DFT results

compound, space group, system, method, remark, direction-averaged surface stress (tensile positive) [N/m]
SrCaZnSb2, Cmc21, "(100) surface, ending in SrCaZnSb2 over SrCaZnSb2", r²SCAN+rVV10, -, 0.2
NbBaS3(10-10) surface, P6_3/mmc, "top layer BaS, then 2 S", r2SCAN, -, -0.3
Pd13Ge2(023) surface, P-1, "top layer Pd13Ge2, then Pd13Ge2", r2SCAN, -, 2.2
PdCoP(100) surface, P4/nmm, "top layer a half-occupied layer of PdCoP, then PdCoP", r2SCAN, -, 1.3
Bi2PtPdSr(010) surface, P2_1/m, "top layer Bi2PtPdSr, then Bi2PtPdSr", r²SCAN+rVV10, -, 2.3
orthorhombic Mo9Se11(110) surface, -, "top layer Se, then Mo, 2 Se, Se, 2 Mo and 2 Mo", r2SCAN, -, 0.2
LiSr4B3N6, Im-3m, "(100) surface, ending in half a plane of Sr over N", r2SCAN, "The ionisation energy lies outside the usual range, so it may be wrong", -0.1
Sc4PSe2S(001) surface, P2/m, "top layer a half-occupied layer of Se, then 2 Sc", r2SCAN, -, 1.1
HfCu2Te3(100) surface, C2/m, "top layer Cu, then Te", r2SCAN, -, -0.3
SnAg2BaSe4(010) surface, I222, "top layer 2 Se, then BaAg2Sn", r²SCAN+rVV10, -, 0.7
USbTe, P4/nmm, "(100) surface, ending in half a plane of USbTe over USbTe", r²SCAN+rVV10, -, 1.1
NaSr2OsO6, P21/c, "(010) surface, ending in O over O", r2SCAN, -, -0.8